First-principles data

| Compound | Space group | Case | Method | Remark | Result |
|---|---|---|---|---|---|
| a-SiO2 with a surface OH coverage of 4.1 per nm² | - | butanal adsorbed, surface cell area 1.45 nm² | transition-state theory on ωB97M-V//r²SCAN+rVV10 | not checked against measurements; one patch of a glass that a learned potential made; the slab has a lower form | Arrhenius activation energy Ea,des for desorption of the intact molecule, T = 250 °C 1.08 eV; log10 of the molecular desorption rate constant in s⁻¹ at 150 °C 5.1; log10 of the molecular desorption rate constant in s⁻¹ at 250 °C 7.6; log10 of the molecular desorption rate constant in s⁻¹ at 350 °C 9.2; log10 of the molecular desorption rate constant in s⁻¹ at 450 °C 10.4 |
| the gas-phase dissociation BCl2(OEt) → BCl(OEt) + Cl | - | - | B2GP-PLYP-D3(BJ)//ωB97X-D3(BJ) | not checked against measurements | bond dissociation energy at 0 K 5.07 eV |
| BeTe | F-43m | (111) extrinsic stacking fault | r2SCAN meta-GGA | not checked against measurements | fault energy per unit area 23.9 mJ/m²; unrelaxed fault energy 25.8 mJ/m² |
| monoclinic (P21/c) HfO2 with Sn on 6.25% of the cation sites | - | clamped to the polar phase's (111) plane at +2% biaxial strain, in its own lowest orientation, one quasi-random Hf30Sn2O64 cell | HSE06 on r²SCAN+rVV10 geometries | not checked against measurements | theoretical E_gap (counting any defect levels) 5.63 eV |
| bare Pt(111) surface | - | tetrakis(dimethylamido)hafnium adsorbed on a full inhibitor layer of aniline (bound by aniline → aniline*; 1.8 per nm²), surface cell area 1.67 nm² | r²SCAN+rVV10 | not checked against measurements | adsorption energy for molecular (undissociated) adsorption, negative if favorable -1.26 eV |
| a-SiC:H with 42 at.% H (modeled as Si40C44H60) | - | reaction Si-Si + H2O → Si-OH + H-Si of one molecule with one Si-Si bond, at one 2.49 Å bond picked for a low product, with the attacked Si bonded to 1 H, 2 C and 1 Si, and the leaving Si to 3 C and 1 Si at angles of 98°, 107° and 135° to the bond | r²SCAN on r²SCAN+rVV10 geometries | not checked against measurements; the glass is a bond-switching model | energy of the molecular precursor state relative to the gas-phase molecule plus the empty glass -0.07 eV |
| bare Si(001)-2×1 | - | band of the Si-Si stretch of Si bonded to two Cl and two Si (mixed with the motion of the slab's own bonds; the lower in wavenumber of 2 such; one mode per cell) at the reacting site after the step SiCl2(g) → SiCl2* (at the two atoms of one dimer (bare Si and bare Si)), 2.4 nm² surface cell | r²SCAN+rVV10 | the product may have lower forms | average length of the stretching bonds 2.314 Å; Cartesian force constant of the bonded pair projected onto the bond axis 8.8 eV/Å² |
| Al(N(CH3)2)(CH3)2 adsorbed on Mo(111) | - | - | detailed balance with unit sticking on rev-vdW-DF2 | this method missed its lab check on binding energies | common logarithm of the desorption rate coefficient k_des in s⁻¹ at 200 °C -18.0; common logarithm of the desorption rate coefficient k_des in s⁻¹ at 300 °C -11.5; common logarithm of the desorption rate coefficient k_des in s⁻¹ at 400 °C -6.9 |
| reaction W((CH3)3CN)2(N(CH3)2)2* → W(CH3C(CH2)(CH3)N)((CH3)3CN)(N(CH3)2)2* + H* on Si-terminated tetragonal WSi2(112) | - | - | harmonic transition-state theory on rev-vdW-DF2 | this method missed its lab check on barriers | log10 of the forward rate constant in s⁻¹ at 200 °C -3.1; log10 of the forward rate constant in s⁻¹ at 300 °C -0.4; log10 of the forward rate constant in s⁻¹ at 400 °C 1.6; 300 °C reverse rate constant per site at unit coverages, log10(k/s⁻¹) -8.5; log10 of the fraction of gas-phase collisions with the surface that lead to reaction at 300 °C -0.5 |
| isolated neutral Tc–Te atom pair | - | zero of energy at infinitely separated atoms, lowest electronic state obtained | scalar-relativistic r²SCAN | not checked against measurements | interaction energy at a separation of 0.35 Å 8621.7 eV; interaction energy at a separation of 0.4 Å 5932.0 eV; interaction energy at a separation of 0.45 Å 4272.0 eV; interaction energy at a separation of 0.5 Å 3178.1 eV; interaction energy at a separation of 0.6 Å 1822.6 eV; interaction energy at a separation of 0.7 Å 1050.4 eV |
| gas-phase HfCl3⁺ production via e⁻ + HfCl3(NSi2H6) → HfCl3⁺ + NSi2H6 + 2e⁻ | - | - | ωB97M-V//ωB97X-D3(BJ) | not checked against measurements | thermodynamic threshold (T = 0 K) 12.79 eV |
| subsurface interstitial C under the Co/Si-terminated CoSi2(110) surface | - | 1.2 C atoms/nm², most stable site 2.15 to 4.3 Å deep | rev-vdW-DF2 | this method missed its lab check on pure metals; metastable, as a structure with a displaced host atom lies lower | reaction energy for CH4(g) → C(absorbed) + 2 H2(g) (negative if exothermic) 3.72 eV; ΔE vs. C(ads) 1.35 eV |
| Cd-doped polar orthorhombic HfO2 (Pca2₁) with Cd on 6.25% of cation sites and charge-compensating vacancies on 3.12% of O sites | - | zero stress, single Hf30Cd2O62 SQS, homogeneous polarization switching via Pbcm, O ions crossing the cation planes | GGA-PBEsol | the same calculation in r2SCAN+rVV10 missed its lab check; real films switch at far lower fields | intrinsic coercive field from the maximum slope of the switching path, forward 18.9 MV/cm; intrinsic coercive field from the maximum slope of the switching path, backward 18.9 MV/cm |
| an extra In atom in amorphous SiOCN with 11% H | - | mean over cells' lowest sites | r2SCAN meta-GGA | not checked against measurements; the glass is a bond-switching model | (+1/0) charge transition level above the VBM 3.06 eV |
| monoclinic Ga2O3 | - | Si–vacancy defect pair (Si(Ga)–V(Ga)), charge -1, spin 1/2, on the Ga site with 4 O at a mean 1.84 Å and the Ga site with 4 O at a mean 1.84 Å, about Cs symmetry, nucleus: O with 4 Ga at 1.87 to 2.12 Å, 2.56 Å from the atom with the most spin, mean of 2 alike | PBEsol on HSE06 geometries | this charge is never the stable one | ¹⁷O hyperfine coupling (Axx + Ayy + Azz)/3 -2.41 MHz; anisotropic ¹⁷O hyperfine coupling constant b (A∥ = a + 2b) -7.73 MHz; ¹⁷O quadrupole coupling constant -2.38 MHz; net unpaired spin inside the atomic Voronoi polyhedron 0.045 electrons |
| loss of one Cl atom from adsorbed AlCl3 to the Al/Ir-terminated IrAl(110) surface, leaving AlCl2* and Cl* | - | - | optB88-vdW//rev-vdW-DF2 | this method puts whole depositions too far uphill | energy change of the surface reaction, each species adsorbed on its own 0.02 eV |
| gas-phase dissociative ionization e⁻ + InMe2(OSiMe3) → InMe2 + OSiMe3⁺ (rearranged) + 2 e⁻ | - | - | B2GP-PLYP-D3(BJ)//ωB97X-D3(BJ) | not checked against measurements | thermodynamic threshold (T = 0 K) 10.21 eV |
| Al3Sc | Pm-3m | freestanding 0.72-nm-thick (110)-oriented thin film, conduction along [001] at 300 K, ordered array of 4.2 fluorine adatoms per nm² on the upper face of 5 atomic layers ending in aluminum on both sides | r2SCAN meta-GGA | not checked against measurements | ballistic conductance per unit width at E − EF = -0.2 eV 5.58 G₀/nm; ballistic conductance per unit width at E − EF = -0.1 eV 6.08 G₀/nm; ballistic conductance per unit width at E − EF = +0.1 eV 5.95 G₀/nm; ballistic conductance per unit width at E − EF = +0.2 eV 5.27 G₀/nm |
| amorphous HfO2 with 6.7 OH per nm² | - | reaction Hf(NMe2)4 → HfC8H24N4(H)* (in which the surface's O-H bond parts, with what it took from the surface in brackets; Hf(NMe2)4 = tetrakis(dimethylamido)hafnium) at a full inhibitor layer of aniline (bound by aniline + OH* → C6H6N* + H2O; 4.2 per nm²), less one molecule per cell,, 1.19 nm² cell, gas at 10 Pa | transition-state theory on r²SCAN+rVV10 | not checked against measurements; from a constrained structure, not a true saddle; one patch of a glass that a learned potential made; with estimated vibrations | log10(A / s⁻¹) for the reaction from the adsorbed state at 250 °C 9.9; log10 of the rate constant from the adsorbed state in s⁻¹ at 250 °C 9.9; lg(k_rev/s⁻¹), T = 250 °C 12.3; log10 of forward reaction events per site per second at 250 °C, disregarding the reverse reaction 2.7 |
| TiSi2 | Fddd | Cl(i) migration, at rest Cl takes a site of Si and pushes that atom out, with a the shortest axis and c the longest | r²SCAN+rVV10 on rescaled r²SCAN geometries | not checked against measurements; by separate channels that join only at a higher energy | Em in the (010) plane (w/o ZPE) 1.28 eV; migration energy Em within the (010) plane including r2SCAN ZPE 1.28 eV |
| gaseous Hf(OiPr) | - | name: isopropoxohafnium | B2GP-PLYP-D3(BJ)//ωB97X-D3(BJ) | not checked against measurements | vertical IE 6.10 eV; adiabatic ionization potential 5.84 eV |
| Zr2SnC MAX phase | P63/mmc | r2SCAN structure | HSE06 + Boltzmann transport with a constant mean free path | the same calculation in r2SCAN missed its lab check | apparent carrier conc. n_Hall at 295 K (from magnitude of avg. RH) 3.55 ×10²² cm⁻³; Hall-effect mobility at 295 K per nm of carrier mean free path 1.19 cm² V⁻¹ s⁻¹ |
| perovskite SrTiO3 with 3 Sr replaced by Ba in a supercell of 4 formula units | - | lowest arrangement found, (001) film at -2% biaxial strain, space group P4mm, pseudocubic axes a ≤ b | DFT-LDA | the same calculation in PBEsol on the r2SCAN+rVV10 structure missed its lab check; for one orientation of the dopants | electronic dielectric constant along a 6.41; clamped-ion permittivity along the b axis 6.41; ε∞ (E ∥ c) 5.67 |
| Ir substituting for Hf in amorphous Hf41Si11N48 | - | arithmetic mean over sites | r2SCAN meta-GGA | a learned potential made the glass | QTAIM charge of Ir -0.66 e; Bader volume of Ir 21.9 Å³; on-site magnetic moment of Ir 0.0 Bohr magnetons; NN distance around Ir 2.13 Å |